{"compound": "Si", "space_group": "Fd-3m, #227", "system": "(111) cleavage through a layer of interstitial Li, Li areal density 1.95 nm⁻², i.e. 1 per 4 in-plane primitive cells, uncharged cell, interlayer spacing 2.36 Å at the cut", "method": "PBEsol on rescaled r2SCAN geometries", "remark": "not checked against measurements", "change in rigid work of separation per Li atom relative to the pure crystal [eV]": -1.02, "rigid-block cohesive strength estimated at the separation of maximum traction in r2SCAN [GPa]": 17.8, "relative change in cohesive strength vs. the pure crystal (estimated at the r2SCAN peak-stress separation) [%]": -16.8}
{"compound": "Al", "space_group": "Fm-3m, #225", "system": "(111) cleavage with Li replacing Al atoms at the fracture plane, Li areal density 3.63 nm⁻², i.e. 1 per 4 in-plane primitive cells, uncharged cell, interlayer spacing 2.30 Å at the cut", "method": "r2SCAN+rVV10 on r2SCAN geometries", "remark": "not checked against measurements", "change in rigid work of separation per Li atom relative to the pure crystal [eV]": -0.26, "rigid-block cohesive strength estimated at the separation of maximum traction in r2SCAN [GPa]": 13.0, "relative change in cohesive strength vs. the pure crystal (estimated at the r2SCAN peak-stress separation) [%]": -7.2}
{"compound": "Ru", "space_group": "P6_3/mmc, #194", "system": "(0001) cleavage with Li replacing Ru atoms at the fracture plane, Li areal density 3.95 nm⁻², i.e. 1 per 4 in-plane primitive cells, uncharged cell, interlayer spacing 2.13 Å at the cut", "method": "r2SCAN+rVV10 on r2SCAN geometries", "remark": "not checked against measurements", "change in rigid work of separation per Li atom relative to the pure crystal [eV]": -1.30, "rigid-block cohesive strength estimated at the separation of maximum traction in r2SCAN [GPa]": 36.2, "relative change in cohesive strength vs. the pure crystal (estimated at the r2SCAN peak-stress separation) [%]": -13.9}